Simulation summary

Compound & Symmetry & System & Method & Remark & Result \\
\hline
Fe & Fm-3m & Li substituting for Fe, 1 in 27 & DFT-HSE06 & - & density of states within about 0.4 eV of the Fermi level 0.556 states/eV per atom; spin polarisation near the Fermi level -54.76 %; largest spin moment on one atom 3.145 μB \\
rhombohedral SnGaBiTe & R3m, No. 160 & neutral Ga-on-Bi antisite defect, 28-atom cell & vdW-DF-cx & - & density of states within about 0.4 eV of the Fermi level 0.131 states/eV per atom \\
cubic Cu2YMg & Fm-3m, No. 225 & Pd replacing Cu, 12.5% Pd & HLE17 & - & density of states within about 0.4 eV of the Fermi level 0.678 states/eV per atom \\
tetragonal AuLaBa2 & P4mm, No. 99 & - & DFT-HSE06 & - & density of states within about 0.4 eV of the Fermi level 1.040 states/eV per atom \\
hexagonal Ru6MgAs4 & P-6m2, No. 187 & neutral Mg-on-Ru antisite defect (4-fold site), 33-atom cell & DFT-r2SCAN & - & density of states within about 0.4 eV of the Fermi level 0.548 states/eV per atom \\
tetragonal NbVO4 & I-4m2, No. 119 & P replacing O (next to 1 Nb and 2 V), 1 in 20 & DFT-r2SCAN & doubtful: the average over energy may be far from the value at the Fermi level itself, and can even change the other way & density of states within about 0.4 eV of the Fermi level 0.205 states/eV per atom \\
monoclinic Ta2Ti3C4 & C2/m, No. 12 & Mo replacing Ta, 1 in 6 & r²SCAN+SOC & - & density of states within about 0.4 eV of the Fermi level 0.322 states/eV per atom \\
tetragonal PtCu4Ca2Ge3 & P-4m2, No. 115 & neutral Pt-on-Ge antisite defect (4-fold site), 30-atom cell & r²SCAN+SOC & - & density of states within about 0.4 eV of the Fermi level 0.398 states/eV per atom \\
CuAu-type IrNb & - & Mo replacing Nb, 1 in 16 & optB88-vdW & - & density of states within about 0.4 eV of the Fermi level 0.799 states/eV per atom \\
AuCu2 & P63/mmc & - & DFT-HSE06 & - & density of states within about 0.4 eV of the Fermi level 0.224 states/eV per atom \\
Ti2ZnO & P21/m & neutral Ti interstitial, 32-atom cell & DFT-PBEsol & - & density of states within about 0.4 eV of the Fermi level 0.656 states/eV per atom \\
tetragonal Pd9ZrSb2 & P4/mmm, No. 123 & - & AM05 & - & density of states within about 0.4 eV of the Fermi level 0.473 states/eV per atom \\
pyrochlore Ir2Gd2O7 & - & - & DFT-r2SCAN & - & density of states within about 0.4 eV of the Fermi level 0.331 states/eV per atom; spin polarisation near the Fermi level -27.47 %; largest spin moment on one atom 6.908 μB \\
hexagonal GaMg2 & P63/mmc, No. 194 & - & BLYP & - & density of states within about 0.4 eV of the Fermi level 0.412 states/eV per atom \\
cubic AlCuPtIr & F-43m, No. 216 & neutral missing Ir atom, 32-atom cell & rev-vdW-DF2 & - & density of states within about 0.4 eV of the Fermi level 0.412 states/eV per atom \\
hexagonal GaPtSr & P-6m2, No. 187 & neutral N at an interstitial site, 24-atom cell & DFT (LDA) & - & density of states within about 0.4 eV of the Fermi level 0.497 states/eV per atom \\
cubic Cr2ZnTe4 & Fd-3m, No. 227 & neutral missing Zn atom, 28-atom cell & DFT (LDA) & - & density of states within about 0.4 eV of the Fermi level 0.363 states/eV per atom; spin polarisation near the Fermi level 53.25 %; net spin moment of the cell 22.53 μB; largest spin moment on one atom 2.986 μB \\
tetragonal Mn4VTi3 & P4/mmm, No. 123 & neutral Mn-on-vanadium antisite defect, 32-atom cell & HISS & doubtful: the average over energy may be far from the value at the Fermi level itself, and can even change the other way & density of states within about 0.4 eV of the Fermi level 0.780 states/eV per atom \\
W3MoRu12 & Pmm2 & neutral B interstitial, 32-atom cell & DFT-PBEsol & - & density of states within about 0.4 eV of the Fermi level 0.862 states/eV per atom \\
Ti2Ni & I4/mcm & neutral Ni vacancy, 24-atom cell & r²SCAN+rVV10 & - & density of states within about 0.4 eV of the Fermi level 1.408 states/eV per atom \\
rhombohedral Mn4As6S3 & R3m, No. 160 & - & AM05 & doubtful: the average over energy may be far from the value at the Fermi level itself, and can even change the other way & density of states within about 0.4 eV of the Fermi level 0.344 states/eV per atom \\
tetragonal Sn2Si3C2Ge3 & I-4m2, No. 119 & Pb replacing Si (next to 4 C), 1 in 15 & DFT-r2SCAN & - & density of states within about 0.4 eV of the Fermi level 0.144 states/eV per atom \\
Zr5Pb3Te & P63/mcm & Ti substituting for Zr (8-fold site), 1 in 20 & r²SCAN+SOC & - & density of states within about 0.4 eV of the Fermi level 0.484 states/eV per atom \\
Ru3Ta3Ni2 & P4mm & - & DFT-HSE06 & - & density of states within about 0.4 eV of the Fermi level 0.763 states/eV per atom \\
orthorhombic Co5B2P & Fmmm, No. 69 & - & DFT-HSE06 & - & density of states within about 0.4 eV of the Fermi level 0.193 states/eV per atom; spin polarisation near the Fermi level -5.29 %; largest spin moment on one atom 1.670 μB \\
tetragonal ZnNi14Nb & P4/mmm, No. 123 & - & r²SCAN+rVV10 & - & density of states within about 0.4 eV of the Fermi level 0.962 states/eV per atom; spin polarisation near the Fermi level -66.34 %; largest spin moment on one atom 0.982 μB \\
triclinic TaZrSr2O6 & P-1, No. 2 & vanadium replacing Ta, 1 in 4 & DFT-PBEsol & - & density of states within about 0.4 eV of the Fermi level 0.185 states/eV per atom; spin polarisation near the Fermi level 19.39 %; net spin moment of the cell 2.578 μB; largest spin moment on one atom 1.726 μB \\
Pd & - & Nb at a substitutional site, 1 in 27 & OFR2 & - & density of states within about 0.4 eV of the Fermi level 1.423 states/eV per atom \\
B2 AlRu & Pm-3m, No. 221 & - & DFT-HSE06 & - & density of states within about 0.4 eV of the Fermi level 0.622 states/eV per atom \\
orthorhombic RuPuB4 & Cmmm, No. 65 & W replacing Pu, 1 in 4 & DFT-r2SCAN & not the ground state & density of states within about 0.4 eV of the Fermi level 0.415 states/eV per atom; spin polarisation near the Fermi level 33.42 %; net spin moment of the cell 13.21 μB; largest spin moment on one atom 4.208 μB \\
Y2Pd6Sb3 & P31m & Ge substituting for Sb, 1 in 9 & DFT-r2SCAN & - & density of states within about 0.4 eV of the Fermi level 0.406 states/eV per atom \\
orthorhombic Cu5Pt7 & Pmm2, No. 25 & neutral missing Pt atom (site 5 of 5), 36-atom cell & DFT-r2SCAN & - & density of states within about 0.4 eV of the Fermi level 0.706 states/eV per atom \\